Computed values

Within transition-state theory on RPBE with r2SCAN+rVV10's prefactor, a single Ru adatom at a B step (with a triangular microfacet) of Cu(111) (remark: the same calculation in r2SCAN+rVV10 missed its lab check on barriers; the adatom is metastable, as it's lower once it enters or rearranges the surface; the prefactor is assumed, and may be tenfold off; only a scale, as the barrier is under 3 kT) is found to have a per-path rate constant for interlayer exchange down the step at 25 °C of 1e+12 s⁻¹, a per-path rate constant for interlayer exchange down the step at 100 °C of 1.1e+12 s⁻¹, a per-path rate constant for interlayer exchange down the step at 250 °C of 1.1e+12 s⁻¹ and a per-path rate constant for interlayer exchange down the step at 400 °C of 1.2e+12 s⁻¹.
a single Mo adatom at a close-packed Mo(110) step with Ru occupying half of the edge sites in alternation was studied in transition-state theory on RPBE with r2SCAN+rVV10's prefactor (remark: the same calculation in r2SCAN+rVV10 missed its lab check on barriers; the added element's arrangement is assumed; the prefactor is assumed, and may be tenfold off), where its per-path rate constant for interlayer exchange down the step at 25 °C equals 2100 s⁻¹, its per-path rate constant for interlayer exchange down the step at 100 °C equals 140000 s⁻¹, its per-path rate constant for interlayer exchange down the step at 250 °C equals 1.6e+07 s⁻¹ and its per-path rate constant for interlayer exchange down the step at 400 °C equals 2.2e+08 s⁻¹.
Within transition-state theory on PBEsol with r2SCAN+rVV10's prefactor, one adsorbed Ir atom at a B-type step (triangular microfacet) of Ir(111) with an alternating Ir–Si step edge (remark: the same calculation in r2SCAN+rVV10 missed its lab check on barriers; the adatom is metastable, as it's lower once it enters or rearranges the surface; the added element's arrangement is assumed; the prefactor is assumed, and may be tenfold off) is found to have a per-path rate constant for interlayer exchange down the step at 25 °C of 2.2e+07 s⁻¹, a per-path rate constant for interlayer exchange down the step at 100 °C of 2.4e+08 s⁻¹, a per-path rate constant for interlayer exchange down the step at 250 °C of 3.5e+09 s⁻¹ and a per-path rate constant for interlayer exchange down the step at 400 °C of 1.6e+10 s⁻¹.